Computed values

Task: estimate the harmonic transition-state theory on optB88-vdW//rev-vdW-DF2 result for the reaction Ir(CH2CHCHCH2)(Cp)* → Ir(CH2CHCHCH2)* + (Cp)* on Ir(100) (remark: the same calculation in rev-vdW-DF2 missed its lab check on barriers; no saddle was found on the path).
Answer: log10 of the forward rate constant in s⁻¹ (200 °C) 10.4, log10 of the forward rate constant in s⁻¹ (300 °C) 10.9, log10 of the forward rate constant in s⁻¹ (400 °C) 11.3, log10 of the backward rate constant in s⁻¹ (300 °C, per site at unit coverages) -26.3 and log10 of the reaction probability per collision from the gas (300 °C) 0.0

Q: What does harmonic transition-state theory on RPBE//rev-vdW-DF2 give for CCHCHCHCC* + O* → CCCHCHCC* + OH* on Rh(100)?
A: The log10 of the forward rate constant in s⁻¹ (200 °C, per site at unit coverages) is -2.1, the log10 of the forward rate constant in s⁻¹ (300 °C, per site at unit coverages) is 0.5, the log10 of the forward rate constant in s⁻¹ (400 °C, per site at unit coverages) is 2.3 and the log10 of the backward rate constant in s⁻¹ (300 °C, per site at unit coverages) is 0.7.

Task: estimate the harmonic transition-state theory on RPBE//rev-vdW-DF2 result for the surface reaction N₂O(ad) → NO(ad) + N(ad) on ethylbenzene-modified Mo(110) (1.7 molecules nm⁻²) (1.75 nm² cell, PhEt: ethylbenzene) (remark: it may split as it lands; the search may have missed a lower arrangement of the layer).
Answer: log10 of the forward rate constant in s⁻¹ (200 °C) 9.2, log10 of the forward rate constant in s⁻¹ (300 °C) 9.9 and log10 of the forward rate constant in s⁻¹ (400 °C) 10.4

Task: estimate the harmonic transition-state theory on r²SCAN+rVV10//rev-vdW-DF2 result for the CH₃OH* → CH₃* + OH* elementary step on ruthenium (0001) with 0.6 p-cymene molecules per square nanometre (1.59 nm² cell, cymene: p-cymene) (remark: the same calculation in rev-vdW-DF2 missed its lab check on clean surfaces' barriers).
Answer: log10 of the forward rate constant in s⁻¹ (200 °C) -4.5, log10 of the forward rate constant in s⁻¹ (300 °C) -1.3, log10 of the forward rate constant in s⁻¹ (400 °C) 1.0, log10 of the backward rate constant in s⁻¹ (300 °C, per site at unit coverages) -10.6 and log10 of the reaction probability per collision from the gas (300 °C, if the layer doesn't block it) -10.7